First-principles data

r2SCAN meta-GGA run on interstitial H near the interface of amorphous SiO2 on β-Ga2O3(010), 5.3 Å into the β-Ga2O3 from interface 2, bonded to 1 O at charge +1, bonded to 1 O at charge -1, Fermi level at the VBM of β-Ga2O3, against H2 molecules (remark: one site in one model; not checked against measurements) finished: defect formation energy in charge state +1 = -2.08 eV
r2SCAN meta-GGA run on interstitial oxygen near the interface between amorphous SiO2 and amorphous InGaZnO4 in model 2, 5.1 Å into the amorphous SiO2 from interface 1, bonded to 2 Si at charge 0, Fermi level at the VBM of amorphous InGaZnO4, against O2 molecules (remark: one site in one model; the defect moves or rebonds away from this site; not checked against measurements) finished: defect formation energy in charge state 0 = 0.92 eV